DFT results

Compound	Space group	Case	Functional	Bond distance r_Ru–Al (bond with the largest elongation, ε_tensile = 0%) [Å]	Bond distance r_Ru–Al (bond with the largest elongation, ε_tensile = 1%) [Å]	Bond distance r_Ru–Al (bond with the largest elongation, ε_tensile = 2.5%) [Å]	Bond distance r_Ru–Al (bond with the largest elongation, ε_tensile = 5%) [Å]	Bond distance r_Ru–Al (bond with the largest elongation, ε_tensile = 7.5%) [Å]
Al₃Ru₂	I4/mmm	structure type Os₂Al₃, tensile axis ∥ [110], other σij = 0	DFT-r2SCAN	2.512	2.529	2.555	2.600	2.647